Computed values

r²SCAN on HSE06 geometries predicts that Mg on Al's site next to Ti on Al's site in wurtzite AlN [P63mc] (charge -1, spin 1/2, about Cs symmetry, nucleus: Al with 4 N at 1.84 to 1.90 Å, 3.12 Å from the atom with the most spin, mean of 2 alike) has an e²qQ/h of ²⁷Al of 2.98 MHz and a net unpaired spin inside the atomic Voronoi polyhedron of 0.003 electrons. DD-PBE0 on HSE06 geometries predicts that a pair made of a Ca-on-Al substitution and a Cu interstitial in alpha-aluminum(III) oxide (charge -1, spin 1/2, about C3 symmetry, nucleus: Al with 3 O at 1.78 Å and 1 Cu at 2.14 Å, with the most spin) (remark: this charge is never the stable one) has an e²qQ/h of ²⁷Al of -14.6 MHz and a net unpaired spin inside the atomic Voronoi polyhedron of 0.314 electrons.